DFT results

According to r2SCAN+rVV10, the WSe₂/MoSe₂/MoSe₂ heterotrilayer (top to bottom) with stacking order AbA BaB AbA (stacking notation starts at the bottom, capitals mark anions, common in-plane lattice imposed on the layers) (remark: not checked against measurements) has a transferred electron density Δn from layer 1 (lower) to layer 2 (upper) of -0.10 ×10¹² cm⁻² and a transferred electron density Δn from layer 2 (lower) to layer 3 (upper) of -0.96 ×10¹² cm⁻².
At the r2SCAN+rVV10 level, a stack of MoS2, WS2 and WS2 (bottom to top) in AbA CaC BcB stacking (sites lettered from the bottom, anions in capitals, strained to a common lattice) (remark: not checked against measurements) shows a transferred electron density Δn from layer 1 (lower) to layer 2 (upper) of -2.71 ×10¹² cm⁻² and a transferred electron density Δn from layer 2 (lower) to layer 3 (upper) of -1.60 ×10¹² cm⁻².